Simulation summary

non-crystalline SiO2 with 4.1 surface OH groups per square nanometer, reaction O-H* + MoCp2H2 → O-MoH(C5H5)2* + H2 (MoCp2H2 = bis(cyclopentadienyl)dihydridomolybdenum) at a full inhibitor layer of bis(dimethylamino)dimethylsilane (bound by SiMe2(NMe2)2 + H* → SiC4H12N* + C2H7N; 2.1 per nm²), supercell area of 1.45 nm²
functional: optB88-vdW//r2SCAN+rVV10
remark: not checked against measurements; a spectator ligand has slipped on or left its metal; an unconfirmed saddle; one patch of a glass that a learned potential made; the slab has a lower form
TS energy relative to separated reactants: 1.88 eV
barrier height measured from the adsorbed state: 2.97 eV
inhibitor-induced shift in transition-state energy (inhibited minus uninhibited surface, each at its best site): 2.06 eV